formula; case; theory; remark; result
Si(100)-(2×1)-H with singly H-terminated dimer atoms; reaction Si-H* + ZrCl4 → Si-ZrCl3* + HCl (ligand exchange on a hydrogen-ended surface), 1.18 nm² surface cell; transition-state theory on ωB97M-V//r2SCAN+rVV10; "not checked against measurements; the products lie above the transition state"; "lg(k/s⁻¹), adsorbed state → TS, at 300 °C -2.2; lg(k/s⁻¹), adsorbed state → TS, at 400 °C 0.1"
otherwise hydrogen-terminated 4H-SiC(0001) surface; reaction CH3* + H* → CH4(g) (recombinative desorption) at two neighbouring top atoms (Si-CH3 and Si-H), 0.98 nm² supercell; transition-state theory on r2SCAN+rVV10; "this method missed its lab check on barriers; a spin crossing wasn't calculated"; "log₁₀ k at 1100 °C (barrier crossing, k in s⁻¹) 1.3; log₁₀ k at 1350 °C (barrier crossing, k in s⁻¹) 3.2; log₁₀ k at 1600 °C (barrier crossing, k in s⁻¹) 4.6"
otherwise Cl-terminated Si(001)-(2×1) with rebonded SB steps; reaction Cl* + H* → HCl(g) (recombinative desorption) at two neighbouring rebonded atoms at a step's foot (Si-Cl and Ge-H), 4.73 nm² surface cell; transition-state theory on RPBE//r2SCAN+rVV10; "r2SCAN+rVV10 missed its lab check on barriers; the products lie above the transition state; the saddle may be that of another motion"; "log10 k (k in s⁻¹) at 400 °C -1.5; log10 k (k in s⁻¹) at 600 °C 2.1; log10 k (k in s⁻¹) at 800 °C 4.4; log10 k (k in s⁻¹) at 1000 °C 6.0"
α-cristobalite SiO2(101) with single silanols (one OH per surface Si) at 4.9 per nm²; "reaction O-GaEt2* + NH3 → O-GaEt(NH2)* + C2H6 (co-reactant's ligand exchange; following O-H* + GaEt3 → O-GaEt2* + C2H6; the grafted Ga is bonded to one O and one OH of the surface), 1.63 nm² surface cell"; transition-state theory on RPBE//r2SCAN+rVV10; r2SCAN+rVV10 missed its lab check on barriers; lg(k/s⁻¹), adsorbed state → TS, at 400 °C 2.7
(0001)-oriented α-Al2O3 with a hydroxylated surface, 15.3 bridge-bonded OH per nm²; reaction O-H* + SiMe3Cl → O-SiMe3* + HCl (first ligand exchange), 1.37 nm² surface cell; transition-state theory on HSE06-D3(BJ)//r2SCAN+rVV10; "r2SCAN+rVV10 missed its lab check on barriers; a lower path may exist"; "lg(k/s⁻¹), adsorbed state → TS, at 100 °C -10.6; lg(k/s⁻¹), adsorbed state → TS, at 200 °C -5.6; lg(k/s⁻¹), adsorbed state → TS, at 300 °C -2.3; lg(k/s⁻¹), adsorbed state → TS, at 400 °C -0.1"
hydroxylated hexagonal La2O3(0001) at a coverage of 10.0 OH per nm²; "reaction O-H* + O-Hf(C5H5)(NMe2)2* → (O)2Hf(C5H5)(NMe2)* + HNMe2 (later ligand exchange; following O-H* + HfCp(NMe2)3 → O-Hf(C5H5)(NMe2)2* + HNMe2; the grafted Hf is bonded to one O and one OH of the surface), 1.20 nm² surface cell"; transition-state theory on rev-vdW-DF2//r2SCAN+rVV10; "r2SCAN+rVV10 missed its lab check on barriers; the products lie above the transition state"; "log10 k (k in s⁻¹) at 100 °C 11.0; log10 k (k in s⁻¹) at 200 °C 11.4; log10 k (k in s⁻¹) at 300 °C 11.7; log10 k (k in s⁻¹) at 400 °C 11.9"
β-Si3N4(0001) (NH2: 6.0 nm⁻², NH: 6.0 nm⁻²); etch step (*N)2(*NH)SiH + HF(g) + H2O(g) → (*N)2SiHF···*NH2 + H2O(g) (HF adding across the Si-N back bond (to *NH), with H2O as the proton's relay), 1.50 nm² surface cell; transition-state theory on HSE06-D3(BJ)//r2SCAN+rVV10 with a ωB97M-V cluster correction; "r2SCAN+rVV10 missed its lab check on barriers; the products lie above the transition state"; "log₁₀[k(25 °C)/s⁻¹] for reaction from the adsorbed complex -3.0; log₁₀[k(250 °C)/s⁻¹] for reaction from the adsorbed complex 3.4; log₁₀[k(600 °C)/s⁻¹] for reaction from the adsorbed complex 6.8"
NH2/H-terminated AlN(10-10), with one NH2 per surface Al and one H per surface N; "reaction N-AlMeCl* + NH3 → N-AlCl(NH2)* + CH4 (co-reactant's ligand exchange; following N-H* + AlMe2Cl → N-AlMeCl* + CH4; the grafted Al is bonded to one N and one NH2 of the surface), 0.93 nm² surface cell"; transition-state theory on r2SCAN+rVV10; this method missed its lab check on barriers; "lg(k/s⁻¹), adsorbed state → TS, at 300 °C 0.1; lg(k/s⁻¹), adsorbed state → TS, at 400 °C 2.0"
amorphous InGaZnO4 with 6.9 OH/nm²; "reaction O-H* + O-MoF5* → (O)2MoF4* + HF (later ligand exchange; following O-H* + MoF6 → O-MoF5* + HF; the grafted Mo is bonded to one O and one OH of the surface), 1.16 nm² surface cell"; transition-state theory on rev-vdW-DF2//r2SCAN+rVV10; "r2SCAN+rVV10 missed its lab check on barriers; one patch of a glass that a learned potential made"; "log10 k (k in s⁻¹) at 100 °C 2.2; log10 k (k in s⁻¹) at 200 °C 4.6; log10 k (k in s⁻¹) at 300 °C 6.1; log10 k (k in s⁻¹) at 400 °C 7.1"
HfF4(100) surface; ligand transfer F* + SiCl(CH3)3 → Cl* + SiF(CH3)3, which hands Cl to a top Hf atom (originally bonded to 6 F), 1.52 nm² surface cell; transition-state theory on HSE06-D3(BJ)//r2SCAN+rVV10; r2SCAN+rVV10 missed its lab check on barriers; "log10 of the rate coefficient in s⁻¹ for crossing the activation barrier from the adsorbed state, 150 °C 0.7; log10 of the rate coefficient in s⁻¹ for crossing the activation barrier from the adsorbed state, 250 °C 2.9; log10 of the rate coefficient in s⁻¹ for crossing the activation barrier from the adsorbed state, 350 °C 4.5"
clean Si(001)-2×1, with its top layer of Ge; "reaction P (second layer) + Ge (top layer) → P (top layer) + Ge (second layer) (direct exchange between the top two layers; the two bonded atoms swap places directly, with no adatom or vacancy to help), 2.36 nm² cell"; transition-state theory on r2SCAN+rVV10; not checked against measurements; "log10 k (k in s⁻¹) at 400 °C -1.1; log10 k (k in s⁻¹) at 600 °C 2.2; log10 k (k in s⁻¹) at 800 °C 4.3; log10 k (k in s⁻¹) at 1000 °C 5.7"
hydroxylated m-HfO2(001), OH_br density = 7.6 nm⁻² (br = bridging); reaction O-H* + Ti(OiPr)4 → O-Ti(OiPr)3* + iPrOH (first ligand exchange), 1.06 nm² surface cell; transition-state theory on rev-vdW-DF2//r2SCAN+rVV10; "r2SCAN+rVV10 missed its lab check on barriers; a lower path may exist; crowded by its periodic images"; "lg(k/s⁻¹), adsorbed state → TS, at 100 °C 8.7; lg(k/s⁻¹), adsorbed state → TS, at 200 °C 9.6; lg(k/s⁻¹), adsorbed state → TS, at 300 °C 10.1; lg(k/s⁻¹), adsorbed state → TS, at 400 °C 10.5"